DFT results

LAK on r²SCAN geometries run on amorphous indium-zinc oxide (5:1 In:Zn), O atom (bonded to 4 In; 3.72 Å from the defect) at an O vacancy (charge 0; the missing O was bonded to 3 In and 1 Zn; nearest metals In at 2.0 Å, In at 2.2 Å, In at 2.5 Å, Zn at 3.3 Å and In at 3.5 Å) (remark: such values missed their lab check; a learned potential made the glass; it may ionize in a larger cell) finished: electric quadrupole coupling constant C_Q of the O-17 nucleus = -2.18 MHz
HSE06 on r²SCAN geometries run on In-Ga-Zn oxide (amorphous, 2:3:1 metal atomic ratio), Ga atom (bonded to 5 O; 3.67 Å from the defect) at an O vacancy (charge +2; the missing O was bonded to 1 In, 2 Ga and 1 Zn; nearest metals Zn at 2.2 Å, Ga at 2.3 Å, Ga at 2.3 Å, In at 2.5 Å and Ga at 3.3 Å) (remark: such values missed their lab check; a learned potential made the glass; includes a lasting rearrangement of the glass) finished: ⁷¹Ga quadrupolar coupling constant C_Q = 13.1 MHz
HSE06 on r²SCAN geometries run on amorphous In-Ga-Zn oxide (In:Ga:Zn = 1:1:4), Zn atom (bonded to 5 O; 3.33 Å from the defect) at interstitial H (charge -1; as H on metal; nearest metals Zn at 1.6 Å, Zn at 1.7 Å, In at 2.9 Å, In at 2.9 Å and Zn at 3.0 Å) (remark: such values missed their lab check; a learned potential made the glass; usually not the lowest form at this charge) finished: C_Q(⁶⁷Zn) = -8.8 MHz
r²SCAN run on amorphous Ga2O3, O atom (bonded to 3 Ga; 3.81 Å from the defect) at interstitial H (charge -1; as H on metal; nearest metals Ga at 1.5 Å, Ga at 2.5 Å, Ga at 2.8 Å, Ga at 3.0 Å and Ga at 3.2 Å) (remark: not checked against measurements; a learned potential made the glass; usually not the lowest form at this charge; includes a lasting rearrangement of the glass; without the cell's charged background, about 0.2 eV higher per unit of positive charge; with the core hole its sign may differ) finished: initial-state O 1s core-level binding energy shift relative to the O average in the defect-free film = -0.24 eV, ΔEB(O 1s, initial state) with respect to the same site in the defect-free cell = -0.03 eV